{"formula": "La2Ni3AgSi4", "sg": "P-4m2", "xc": "HISS", "density of states within about 0.4 eV of the Fermi level [states/eV per atom]": 0.349}
{"formula": "Pd2Al", "sg": "Pnma", "case": "Fe substituting for Pd (site 2 of 2), 1 in 16", "xc": "HSE06", "density of states within about 0.4 eV of the Fermi level [states/eV per atom]": 0.256, "spin polarisation near the Fermi level [%]": -1.68, "net spin moment of the cell [μB]": 3.715, "largest spin moment on one atom [μB]": 3.517}
{"formula": "Au2Cu", "sg": "I4/mmm", "case": "Cd substituting for Au, 1 in 18", "xc": "HISS", "remark": "doubtful: the cells may differ in a second way, such as a distortion that only some of them made, so their differences needn't come from the stated change", "density of states within about 0.4 eV of the Fermi level [states/eV per atom]": 0.221}
{"formula": "Nb4Mo5", "sg": "I4/mmm", "case": "Hf substituting for Nb, 1 in 12", "xc": "mBEEF", "density of states within about 0.4 eV of the Fermi level [states/eV per atom]": 0.622}
{"formula": "α-yttrium dicarbide", "case": "Mo on the Y site, on 1 of 16 sublattice sites", "xc": "WC", "density of states within about 0.4 eV of the Fermi level [states/eV per atom]": 0.259}
{"formula": "Hf5TaC2", "sg": "P3m1, no. 156", "case": "neutral O interstitial, simulation box of 32 atoms", "xc": "HISS", "density of states within about 0.4 eV of the Fermi level [states/eV per atom]": 0.437}
{"formula": "La2Pt3AgSn4", "sg": "P-4m2, no. 115", "xc": "r²SCAN", "density of states within about 0.4 eV of the Fermi level [states/eV per atom]": 0.427}
{"formula": "SrLaNiO4", "sg": "Cmcm, no. 63", "case": "Ti on the La site, on 1 of 4 sublattice sites", "xc": "r²SCAN+rVV10", "density of states within about 0.4 eV of the Fermi level [states/eV per atom]": 0.057, "spin polarisation near the Fermi level [%]": 80.97, "net spin moment of the cell [μB]": 5, "largest spin moment on one atom [μB]": 1.452}